Calculated properties

DFT-HSE06 run on LaLiSn2 (space group #63), (100)-oriented surface, film thickness 11.3 Å finished: work function = 3.27 eV
DFT-HSE06 run on Au2Ni4Sn7 (space group #12), (001)-oriented surface, film thickness 8.2 Å finished: work function = 4.78 eV
DFT-r2SCAN run on Co5Se8 (space group #216), (001)-oriented surface, film thickness 9.7 Å finished: work function = 5.17 eV
DFT-PBEsol run on SiY3, slab cut parallel to the (010) plane, ~14 Å thick, outermost Y replaced by Lu finished: work function = 3.16 eV
DFT-PBEsol run on CMn2ScSi2Y (space group #8), (010)-oriented surface, film thickness 7.4 Å finished: work function = 3.98 eV
DFT-PBEsol run on ordered TiW0.5Mo0.5C2 (space group #12), (010)-oriented surface, film thickness 6.1 Å finished: work function = 4.25 eV
HSE12s run on Ge2RhYZn (space group #119), (100)-oriented surface, film thickness 4.0 Å finished: work function = 3.97 eV
DFT-r2SCAN run on AuCu2Hf3Zn3 (space group #189), (10-10)-oriented surface, film thickness 12.0 Å finished: work function = 3.94 eV
rVV10 run on SeTaTe (space group #156), isolated sheet, 1 layer thick (remark: doubtful) finished: work function = 4.77 eV
DFT-PBEsol run on As3Pd4Sr2 (space group #119), (100)-oriented surface, film thickness 8.5 Å finished: work function = 3.93 eV
optPBE-vdW run on Ti3Pt5 (space group P4/mmm), (110) surface, 11.7 Å film finished: work function = 4.77 eV
HISS run on MgLa2Y (space group P4mm), (110) surface, 7.8 Å film finished: work function = 3.00 eV
DFT-r2SCAN run on MgNiSc (space group #123), (110)-oriented surface, film thickness 9.0 Å finished: work function = 3.63 eV
r2SCAN+SOC run on Ir2PdSi2 (space group P4/mbm), (100) surface, 7.0 Å film finished: work function = 5.04 eV
DFT-r2SCAN run on TiFe2Ga (space group Fm-3m), (110) surface, 4.1 Å film finished: work function = 4.07 eV
DFT-HSE06 run on Au3Ca2Pd2 (space group #12), (001)-oriented surface, film thickness 12.8 Å finished: work function = 4.30 eV
DFT-PBEsol run on Ag2IrZn8 (space group #71), (010)-oriented surface, film thickness 10.1 Å finished: work function = 4.48 eV
HSE12 run on MoTa5 (space group #12), (100)-oriented surface, film thickness 4.9 Å (remark: doubtful) finished: work function = 3.66 eV
HSEsol+SOC run on CaGaIrSn (space group #36), (110)-oriented surface, film thickness 11.8 Å finished: work function = 4.52 eV
DFT-r2SCAN run on tetragonal Al3CePd, (100)-oriented surface, film thickness 8.5 Å finished: work function = 4.06 eV
rVV10 run on HfS4Sb (space group #12), isolated sheet, 1 layer thick (remark: doubtful) finished: work function = 6.16 eV
DFT-HSE06 run on Ag6InAl (space group R-3), (11-20) surface, 3.8 Å film finished: work function = 4.25 eV
DFT (LDA) run on cobalt digermanide (space group #12), (100)-oriented surface, film thickness 3.6 Å finished: work function = 4.13 eV
BEEF-vdW run on Cu2InPd2Sn (space group #107), (100)-oriented surface, film thickness 7.5 Å finished: work function = 4.67 eV
DFT-PBEsol run on InPd2Pu2 (space group #127), (101)-oriented surface, film thickness 5.2 Å (remark: not the ground state) finished: work function = 3.54 eV
DFT-PBEsol run on InNbS2 (space group #187), (11-20)-oriented surface, film thickness 9.8 Å finished: work function = 4.18 eV
TASK run on nickel diselenide (space group #164), isolated sheet, 3 monolayers finished: work function = 5.05 eV
DFT-r2SCAN run on L21 AlCu2Sc, (110)-oriented surface, film thickness 4.3 Å finished: work function = 3.71 eV
DFT-PBEsol run on Pt5Sn (space group C2/m), (100) surface, 16.7 Å film finished: work function = 5.18 eV
DFT-HSE06 run on Al3Pt2Rh, slab cut parallel to the (110) plane, ~8 Å thick, outermost Al replaced by Cu finished: work function = 4.64 eV
HSEsol run on Ti2Pt2In (space group P4/mbm), (100) surface, 7.4 Å film finished: work function = 4.22 eV
LAK run on ordered BiSbSe1.5Te1.5, I substitutional on Se (I_Se) (3-fold site) in a sheet, 1/6 substitution finished: work function = 4.21 eV